Calculated properties

formula; symmetry; case; theory; remark; result
α-alumina; R-3c, No. 167; N-for-O substitution paired with a Mg-for-Al substitution (NO–MgAl), defect charge of +2; DFT-r2SCAN; such values missed their lab check; "initial-state chemical shift of the oxygen 1s binding energy for one atom 2.9 Å from the centre of the defect, referenced to the perfect lattice 0.51 eV; initial-state chemical shift of the oxygen 1s binding energy for one atom 3.0 Å from the centre of the defect, referenced to the perfect lattice 1.13 eV; initial-state chemical shift of the oxygen 1s binding energy for one atom 3.1 Å from the centre of the defect, referenced to the perfect lattice 0.34 eV; initial-state chemical shift of the oxygen 1s binding energy for one atom 3.3 Å from the centre of the defect, referenced to the perfect lattice 0.98 eV; initial-state chemical shift of the oxygen 1s binding energy for one atom 4.7 Å from the centre of the defect, referenced to the perfect lattice 1.06 eV; initial-state chemical shift of the oxygen 1s binding energy for one atom 4.8 Å from the centre of the defect, referenced to the perfect lattice 1.11 eV"
hafnon (hafnium silicate); -; Sc-for-Hf substitution (ScHf), defect charge of -1; DFT-r2SCAN; such values missed their lab check; "initial-state EB(defective) − EB(pristine) for O 1s, averaged over 4 atoms 2.1 Å from the defect center -0.68 eV; initial-state EB(defective) − EB(pristine) for O 1s, averaged over 4 atoms 2.3 Å from the defect center -0.65 eV"
HZO (HfZrO4); Pc, No. 7; N-for-O substitution paired with a Ga-for-Hf substitution (NO–GaHf), +2 charge state, polar o-phase, Hf and Zr ordered on alternate (001) planes, O site with O–Hf = 2.12–2.24 Å (×2) and O–Zr = 2.15–2.26 Å (×2); DFT-r2SCAN; such values missed their lab check; "initial-state O 1s BE shift vs. pristine bulk (one atom at 3.3 Å from the defect center, lower-valued of 2 distinct environments there) 0.35 eV; O 1s BE(defective) − BE(pristine), initial state only, single atom, higher-valued of 2 kinds of site at 3.3 Å from the defect centre 0.48 eV; initial-state chemical shift of the oxygen 1s binding energy for one atom 3.4 Å from the centre of the defect, referenced to the perfect lattice 0.16 eV; initial-state chemical shift of the oxygen 1s binding energy for one atom 4.8 Å from the centre of the defect, referenced to the perfect lattice 0.47 eV"
alpha-quartz germanium dioxide; P3121, No. 152; F-for-O substitution paired with a F-for-O substitution (FO–FO), defect charge of 0; DFT-r2SCAN; such values missed their lab check; "initial-state chemical shift of the oxygen 1s binding energy for one atom 3.7 Å from the centre of the defect, referenced to the perfect lattice -0.27 eV; initial-state chemical shift of the germanium 2p binding energy for one atom 3.8 Å from the centre of the defect, referenced to the perfect lattice 0.48 eV; initial-state O 1s BE shift vs. pristine bulk (one atom at 3.9 Å from the defect center, lower-valued of 2 distinct environments there) -0.20 eV; O 1s BE(defective) − BE(pristine), initial state only, single atom, higher-valued of 2 kinds of site at 3.9 Å from the defect centre 0.23 eV; initial-state chemical shift of the germanium 2p binding energy for one atom 4.0 Å from the centre of the defect, referenced to the perfect lattice -0.07 eV; initial-state chemical shift of the oxygen 1s binding energy for one atom 4.0 Å from the centre of the defect, referenced to the perfect lattice -0.19 eV"
monoclinic hafnium oxide; P21/c, No. 14; missing O atom paired with an Y-for-Hf substitution (VO–YHf), charge state -1, at the O site coordinated by 3 Hf at 2.04–2.14 Å; DFT-r2SCAN; such values missed their lab check; "initial-state chemical shift of the oxygen 1s binding energy for one atom 2.2 Å from the centre of the defect, referenced to the perfect lattice -0.42 eV; initial-state chemical shift of the oxygen 1s binding energy for one atom 2.4 Å from the centre of the defect, referenced to the perfect lattice -0.60 eV; initial-state chemical shift of the oxygen 1s binding energy for one atom 2.5 Å from the centre of the defect, referenced to the perfect lattice -0.42 eV; initial-state chemical shift of the oxygen 1s binding energy for one atom 2.6 Å from the centre of the defect, referenced to the perfect lattice -0.34 eV; initial-state chemical shift of the oxygen 1s binding energy for one atom 2.9 Å from the centre of the defect, referenced to the perfect lattice -0.02 eV; initial-state chemical shift of the oxygen 1s binding energy for one atom 3.1 Å from the centre of the defect, referenced to the perfect lattice -0.09 eV"
beta-gallium oxide; C2/m, No. 12; N-for-O substitution paired with a Hf-for-Ga substitution (NO–HfGa), charge state 0, O site with 4 Ga neighbours at 1.87–2.07 Å and Ga site with 6 O neighbours at 1.94–2.07 Å; DFT-r2SCAN; such values missed their lab check; "initial-state O 1s BE shift vs. pristine bulk (one atom at 2.2 Å from the defect center, lower-valued of 2 distinct environments there) -0.22 eV; O 1s BE(defective) − BE(pristine), initial state only, single atom, higher-valued of 2 kinds of site at 2.2 Å from the defect centre 0.09 eV; initial-state chemical shift of the oxygen 1s binding energy for one atom 2.4 Å from the centre of the defect, referenced to the perfect lattice 0.23 eV; initial-state chemical shift of the oxygen 1s binding energy for one atom 2.5 Å from the centre of the defect, referenced to the perfect lattice 0.02 eV; initial-state chemical shift of the oxygen 1s binding energy for one atom 3.0 Å from the centre of the defect, referenced to the perfect lattice -0.27 eV; initial-state O 1s core-level binding energy shift relative to the pristine crystal, averaged over 3 atoms at 3.1 Å from the defect center (lower value of 2 inequivalent site types at that distance) -0.07 eV"